First-principles data

## FrBiBr₆ (R-3, #148)
SOGGA results
second-order elastic constant C11: 17.33 GPa
second-order elastic constant C12: 5.78 GPa
second-order elastic constant C13: 9.65 GPa
second-order elastic constant C33: 32.60 GPa
second-order elastic constant C44: -0.58 GPa

## NbPt₂Ag (P4/mmm, #123)
PET-OMat-S (machine-learned potential) results
second-order elastic constant C11: 209.0 GPa
second-order elastic constant C12: 218.5 GPa
second-order elastic constant C13: 128.9 GPa
second-order elastic constant C33: 267.4 GPa
second-order elastic constant C44: 58.09 GPa

## ZrPdNiGa (F-43m, #216)
SevenNet-0 (machine-learned potential) results
second-order elastic constant C11: 131.9 GPa
second-order elastic constant C12: 150.5 GPa
second-order elastic constant C44: -23.55 GPa

## LiZnAs (R-3m, #166)
rVV10 results
remark: doubtful: the cell is unstable against strain in DFT
second-order elastic constant C11: 117.8 GPa
second-order elastic constant C12: 27.68 GPa
second-order elastic constant C13: 1.13 GPa
second-order elastic constant C33: 29.92 GPa
second-order elastic constant C44: -13.54 GPa

## K₂CdGeTe₄ (I-4, #82)
PBEsol results
remark: doubtful: the cell is unstable against strain in DFT
second-order elastic constant C11: 38.66 GPa
second-order elastic constant C12: 16.34 GPa
second-order elastic constant C13: 12.94 GPa
second-order elastic constant C33: 15.83 GPa
second-order elastic constant C44: 5.98 GPa

## SrLiO2 (P4/mmm)
MACE-MPA-0 (machine-learned potential) results
remark: doubtful: the cell is unstable against strain in DFT
second-order elastic constant C11: 139.3 GPa
second-order elastic constant C12: 52.34 GPa
second-order elastic constant C13: 39.27 GPa
second-order elastic constant C33: 160.4 GPa
second-order elastic constant C44: 29.17 GPa

## CsBa₂O₆At (R-3, #148)
PET-MAD-S 1.6 (machine-learned potential) results
second-order elastic constant C11: 86.14 GPa
second-order elastic constant C12: 45.84 GPa
second-order elastic constant C13: 21.25 GPa
second-order elastic constant C33: 69.64 GPa
second-order elastic constant C44: 6.60 GPa

## NiAuIn₂ (R3m, #160)
PET-OMat-S (machine-learned potential) results
second-order elastic constant C11: 49.80 GPa
second-order elastic constant C12: 55.78 GPa
second-order elastic constant C13: 68.85 GPa
second-order elastic constant C33: 107.7 GPa
second-order elastic constant C44: 6.28 GPa